First-principles data

Task: estimate the r²SCAN result for an H atom in an interstitial site at the Σ5 (310) symmetric tilt grain boundary with tilt axis [001] in L12 Al3Sc (most stable site, one solute atom per 1.06 nm²).
Answer: closest H-Al separation at the solute atom 1.89 Å, closest H-Sc separation at the solute atom 2.03 Å, QTAIM charge of the H solute -0.89 e and H solute Voronoi volume 10.9 Å^3